Calculated properties

When intermetallic Sr2Sn3Bi3 in R-3m is calculated with r²SCAN, the planar-surface α_s is 20 %, the plasmonic quality factor −ε_1/ε_2 at 633 nm is 1.51, the reflectance at 633 nm is 81 % and the luminous transmittance in daylight (10 nm film) is 25 %.
When ScO2H in Pmn21 is calculated with r²SCAN, the net magnetic moment μ is 0.00 Bohr magnetons per atom.
When CaRh2B2N in I4/mmm is calculated with anisotropic Eliashberg theory in PBEsol, the critical temperature within the anisotropic Migdal–Eliashberg formalism is 0.2 K.
When CaMgTe2O6 in P21/c is calculated with r²SCAN, the cell volume per atom is 13.6 Å³ per atom.
When RbP (rubidium phosphide) in P212121 (temperature: 300) is calculated with r2SCAN+rVV10, the largest eigenvalue of κ_lat (r2SCAN, phonon BTE, T = 300 K) is 1.29 W/m·K, the smallest principal value of the lattice thermal conductivity tensor at 300 K from the Boltzmann transport equation with r²SCAN is 0.54 W/m·K, the ratio of κ_L in the most conductive direction to that in the least conductive at 300 K (Boltzmann transport, r²SCAN) is 2.39, the mean κ_lat at 300 K with no phonon–isotope scattering (r2SCAN phonon BTE) is 0.80 W/m·K, the r2SCAN+vdW average phonon linewidth-to-frequency ratio at 300 K is 3.3 % and the wave-like tunneling fraction of the lattice thermal conductivity at 300 K from r2SCAN with van der Waals corrections is 15 %.
When intermetallic ReTc3 in P63/mmc is calculated with anisotropic Eliashberg theory in PBEsol, the critical temperature within the anisotropic Migdal–Eliashberg formalism is 9.0 K.
When Th2SiP in R-3m is calculated with r2SCAN, for the best-conducting or the mean polarisation, the lowest plasmon resonance energy (max-conductivity or avg. polarization) is 1.01 eV.
When Rb3Au3As2 (rubidium gold arsenide) in R-3m is calculated with an optimally tuned hybrid (PBE-based, with a spin-orbit correction), the calculated E_g,dir − E_g,fund (OT hybrid functional) is 0.03 eV.
When H2O in Cmc21 is calculated with rev-vdW-DF2, the net magnetic moment μ is 0.00 Bohr magnetons per atom.
We ran r²SCAN on BaPbSi2O6 in Cmcm and found that its net magnetic moment μ is 0.00 Bohr magnetons per atom.
We ran r²SCAN on WCoP in Pnma and found that its density is 12.68 g/cc, its formation energy ΔE_cp relative to the most competing phases is 7 meV/atom, its cohesion energy is 5.73 eV atom⁻¹ and its density of states at the Fermi level is 0.37 per eV per atom.
We ran HSE on CuGeI3 in P6322 and found that its calculated direct band gap is 2.06 eV.
We ran PBEsol, Reuss's bound at 300 K on PdP4 in P21/c and found that its Reuss lower bound on the bulk modulus at T = 300 K from GGA-PBEsol is 95 GPa.
We ran HSE on CsMgH3 in R-3m and found that its calculated direct band gap is 4.33 eV.
We ran a calculation of effective masses (r2SCAN on HSE06's structure, without spin-orbit coupling) on K2LuScS4 (potassium lutetium scandium sulfide) in R-3m and found that its mean hole effective mass m_h* is 0.86 m_e, its electron density-of-states effective mass is 2.56 m_e, its m*_e along the lightest axis is 0.76 m_e, its electron effective mass in the heaviest direction is 3.11 m_e, its splitting between the lowest and next conduction bands at the conduction band minimum is 0.59 eV and its hole DOS mass is 1.76 m_e.
When AgMgScI6 (silver magnesium scandium iodide) in R3 is calculated with r2SCAN+rVV10, the hole DOS mass is 8.32 m_e, the splitting between the top two valence bands at the VBM is 0.27 eV and the smallest energy separation to the next band among states near the valence band maximum is 0.00 eV.
When intermetallic Li2PdGa in F-43m is calculated with r²SCAN, the density is 5.71 g/cc, the formation energy ΔE_cp relative to the most competing phases is -22 meV/atom, the cohesion energy is 3.06 eV atom⁻¹ and the density of states at the Fermi level is 0.34 per eV per atom.
We ran r²SCAN on intermetallic Ni6Ga7 in R-3 and found that its cell volume per atom is 12.5 Å³ per atom.
We ran HSE on Rb3Hg4Ge3F19 in C2/m and found that its calculated bandgap is 5.33 eV.
When K3Ta3V2O14 (potassium tantalum vanadium oxide) in P31m is calculated with r²SCAN, the net magnetic moment μ is 0.00 Bohr magnetons per atom.
When AgI (silver iodide) in F-43m is calculated with r2SCAN+rVV10, the largest principal effective mass of holes is 0.81 m_e, the splitting between the top two valence bands at the VBM is 0.00 eV, the smallest splitting between the lowest and next conduction bands near the conduction band minimum is 4.35 eV, the smallest energy separation to the next band among states near the valence band maximum is 0.00 eV, the largest effective mass of either carrier type along any direction is 0.81 m_e and the heavier of the conduction- and valence-band DOS masses is 2.12 m_e.
When Y3RuTe2 (yttrium ruthenium telluride) in P-3m1 is calculated with r²SCAN, the density is 6.21 g/cc, the cohesion energy is 4.93 eV atom⁻¹ and the density of states at the Fermi level is 0.462 per eV per atom.
When Ca2PCl in R-3m is calculated with r²SCAN, the electronic part of the relative permittivity at the r²SCAN level is 5.00.
We ran r2SCAN, for the best-conducting or the mean polarisation on intermetallic KAu2Sn2 in P4/nmm and found that its lowest plasmon resonance energy (max-conductivity or avg. polarization) is 10.39 eV.